[DFT (LDA)] WHfTe₂S₂ in Cm, no. 8 (remark: doubtful: it includes the strain energy of another functional's geometry): WHfTe₄–WHfS₄ mixing energy (Cm endmembers as reference) = -17.83 meV per atom
[BEEF-vdW] WHfTeS₃ in Cm, no. 8 (remark: doubtful: the cell and its end members may not have kept one structure): WHfTe₄–WHfS₄ mixing energy (Cm endmembers as reference) = 13.50 meV per atom